crystal  symmetry  case  theory  remark  result
orthorhombic Sc3Ir2Ni  Cmmm, no. 65  -  r2SCAN  -  density of states within about 0.2 eV of the Fermi energy 0.459 states/eV per atom; direction-averaged ωp 4.841 eV; ρ × λ (directional average) 13.12 10⁻¹⁶ Ω m²
Cu2IrHg  P4/mmm  on the lattice of Cu2IrZn  optB88-vdW  -  density of states within about 0.2 eV of the Fermi energy 0.480 states/eV per atom; mean magnitude of the group velocity on the Fermi surface 5.203 10⁵ m/s
Re3Si4  I4/mmm  -  LDA  -  density of states within about 0.2 eV of the Fermi energy 0.383 states/eV per atom
orthorhombic Au4AgSn3  Pmm2, no. 25  uniaxial strain ε = -2% along [001]  PBEsol+D3(BJ)  -  density of states within about 0.2 eV of the Fermi energy 0.380 states/eV per atom
rhombohedral Ti2Se3  R-3c, no. 167  (0001)-plane biaxial strain: +1%  LDA (VWN)  -  density of states within about 0.2 eV of the Fermi energy 0.782 states/eV per atom
Gd3ScO  Pm-3m  at 6 GPa  WC  not the ground state  density of states within about 0.2 eV of the Fermi energy 0.875 states/eV per atom; degree of spin polarisation around EF -27.22 %; largest local spin magnetic moment μ_spin 6.970 μB
hexagonal Sr2CoAuP2  P-6m2, no. 187  -  PBEsol  -  density of states within about 0.2 eV of the Fermi energy 0.557 states/eV per atom
tetragonal Co2CrSe4  P-42m, no. 111  -  vdW-DF-cx  -  density of states within about 0.2 eV of the Fermi energy 0.806 states/eV per atom; degree of spin polarisation around EF 54.16 %; largest local spin magnetic moment μ_spin 0.861 μB
orthorhombic HfPt2  Cmcm, no. 63  constrained to the TaPt2 lattice  HSE06  -  density of states within about 0.2 eV of the Fermi energy 0.472 states/eV per atom
MgTiAuCu  F-43m  on the lattice of MgTiAuAg  LDA  -  density of states within about 0.2 eV of the Fermi energy 0.642 states/eV per atom; mean magnitude of the group velocity on the Fermi surface 3.486 10⁵ m/s
ZrTiIr  Imma  -  LDA  -  density of states within about 0.2 eV of the Fermi energy 0.826 states/eV per atom
Rh2Al3  P-3m1  on the lattice of Pt2Al3  r2SCAN+rVV10  -  density of states within about 0.2 eV of the Fermi energy 0.565 states/eV per atom
tetragonal VIrAl2  P4/mmm, no. 123  -  r2SCAN  -  density of states within about 0.2 eV of the Fermi energy 0.693 states/eV per atom; mean magnitude of the group velocity on the Fermi surface 3.965 10⁵ m/s; direction-averaged ωp 4.994 eV; in-plane Drude plasma frequency 5.686 eV; c-axis unscreened plasma energy 3.186 eV; ρ × λ (directional average) 10.09 10⁻¹⁶ Ω m²
tetragonal BaGa3Al4  P4/mmm, no. 123  -  r2SCAN  -  density of states within about 0.2 eV of the Fermi energy 0.206 states/eV per atom
tetragonal CaPt3Si  I4mm, no. 107  -  HSE06  -  density of states within about 0.2 eV of the Fermi energy 0.177 states/eV per atom
SnCu  R-3m  -  r2SCAN  -  density of states within about 0.2 eV of the Fermi energy 0.341 states/eV per atom; mean magnitude of the group velocity on the Fermi surface 13.06 10⁵ m/s; direction-averaged ωp 9.387 eV; in-plane Drude plasma frequency 10.18 eV; c-axis unscreened plasma energy 7.547 eV; ρ × λ (directional average) 7.755 10⁻¹⁶ Ω m²
rhombohedral BaRh2In  R-3m, no. 166  -  HSE06  -  density of states within about 0.2 eV of the Fermi energy 0.592 states/eV per atom; mean magnitude of the group velocity on the Fermi surface 4.630 10⁵ m/s
trigonal Ta2W3Ru4  P-3m1, no. 164  constrained to the Ta2W3Mo4 lattice  AM05  doubtful  density of states within about 0.2 eV of the Fermi energy 1.189 states/eV per atom
rhombohedral Pt2Cu3  R-3m, no. 166  -  vdW-DF3-opt1  -  density of states within about 0.2 eV of the Fermi energy 0.374 states/eV per atom
monoclinic Cu3Ga2  C2/m, no. 12  -  HISS+SOC  -  density of states within about 0.2 eV of the Fermi energy 0.218 states/eV per atom
monoclinic Ta2CuPdAl2  C2/m, no. 12  -  AM05  -  density of states within about 0.2 eV of the Fermi energy 0.675 states/eV per atom
tetragonal KO8  I4mm, no. 107  -  LDA  -  density of states within about 0.2 eV of the Fermi energy 0.324 states/eV per atom
orthorhombic HfTaNbC2  Imm2, no. 44  (001)-plane biaxial strain: -2%  r2SCAN+SOC  -  density of states within about 0.2 eV of the Fermi energy 0.271 states/eV per atom
rhombohedral BaIrF6  R-3m, no. 166  (11-20)-plane biaxial strain: +0.75%  v2-sregTM  -  density of states within about 0.2 eV of the Fermi energy 0.746 states/eV per atom; degree of spin polarisation around EF -99.28 %; largest local spin magnetic moment μ_spin 0.712 μB